DFT results

Al<sub>2</sub>PAs (R-3m)
functional: DFT (LDA)
ΔH<sub>f</sub>: -0.3 eV per atom

YAlN2 (P3m1)
functional: MS2
remark: doubtful: it includes the strain energy of another functional's geometry
ΔH<sub>f</sub>: -1.3 eV per atom

MgCu2O4 (I41/a)
functional: DFT-PBEsol
ΔH<sub>f</sub>: -1.2 eV per atom

La<sub>4</sub>NiAl<sub>3</sub> (Pmm2)
functional: AM05
remark: doubtful: it includes the strain energy of another functional's geometry
ΔH<sub>f</sub>: -0.3 eV per atom

LaY<sub>4</sub>Cd (P4/mmm)
functional: DFT-PBEsol
wavenumber of the lowest-lying optical phonon at the Brillouin zone centre (negative if imaginary): 53.03 cm^-1
phonon-limited basal-plane resistivity at 300 K: 76.80 μΩ·cm
phonon-limited resistivity along the c axis at 300 K: 221.7 μΩ·cm
electron-phonon interaction constant lambda: 0.659
electron MFP at 300 K: 1.875 nm

Ga<sub>5</sub>N<sub>4</sub>P (Imm2)
functional: optB86b-vdW
remark: doubtful: it includes the strain energy of another functional's geometry
ΔH<sub>f</sub>: -0.5 eV per atom

D022 VNi<sub>3</sub>
functional: DFT-HSE06
mean density of states in a window of roughly ±0.2 eV centred on E<sub>F</sub>: 0.353 states/eV per atom
mean carrier speed at the Fermi energy: 4.605 10⁵ m/s

ZrIrCoAl (F-43m)
functional: DFT-r2SCAN
ΔH<sub>f</sub>: -0.8 eV per atom